Computed values

According to r²SCAN with HSE06's shift, amorphous Zr-Ti-Si-Al-O (cation ratio Zr:Ti:Si:Al = 66:14:12:8) (remark: a learned potential made the glass) has a computed optical band gap (Tauc) of 4.48 eV and a n (λ = 633 nm) of 2.107.
According to r²SCAN with HSE06's shift, amorphous Ga-doped SnO₂ (23 cation % Ga) (remark: a learned potential made the glass) has a n (λ = 633 nm) of 2.067.
At the r2SCAN meta-GGA level, amorphous Al-Si-P-O (cation ratio Al:Si:P = 64:31:5) (remark: a learned potential made the glass) shows a static dielectric constant of 6.16.
At the r²SCAN+rVV10 level, amorphous silver-germanium-tellurium-selenium (6 at.% Ag, 22 at.% Ge, 29 at.% Te and 43 at.% Se) (remark: a learned potential made the glass) shows a volumetric mass density of 5.024 g/cm3, a Young's modulus E of 19.8 GPa, an average number of nearest neighbors per atom of 2.81, an average bond distance of 2.555 Å and a formation energy relative to the pure elements of -0.0637 eV/atom.
At the r²SCAN with HSE06's shift level, amorphous gallium-germanium-arsenic-selenium (30 at.% Ga, 8 at.% Ge, 14 at.% As and 48 at.% Se) (remark: a learned potential made the glass; this method failed a lab check: Tauc gap, between like materials) shows a computed optical band gap (Tauc) of 1.37 eV.
According to r2SCAN meta-GGA, amorphous Si68P21Ba6Na5 oxide (remark: a learned potential made the glass) has a static dielectric constant of 4.66.
At the r²SCAN+rVV10 level, amorphous Ge35Te46Se19 (remark: a learned potential made the glass) shows a volumetric mass density of 5.087 g/cm3, a Young's modulus E of 21.5 GPa, an average number of nearest neighbors per atom of 2.72, an average bond distance of 2.580 Å and a formation energy relative to the pure elements of -0.0170 eV/atom.
According to r²SCAN with HSE06's shift, amorphous Si₀.₅₃₈C₀.₂₅₃N₀.₂₀₉:H (9 at.% H, 2.643 g/cc) (remark: a learned potential made the glass; this method failed a lab check: refractive index) has a n (λ = 633 nm) of 2.674.